Calculated properties

1. CsCu<sub>3</sub>S<sub>2</sub>(10-13) surface (P-3m1), outermost layer half a layer of CsCu<sub>2</sub>, subsurface S, from the bulk band edges: r2SCAN+rVV10 ionisation energy 4.52 eV
2. Cd<sub>2</sub>Zn<sub>2</sub>TeSe<sub>3</sub>(11-1) surface (C2), outermost layer Se, subsurface CdZn and, on the other side, outermost layer ZnSe, subsurface CdSe: r2SCAN+rVV10 γ<sub>avg</sub> 0.47 J/m^2, mean direction-averaged surface stress (tensile positive) 0.3 N/m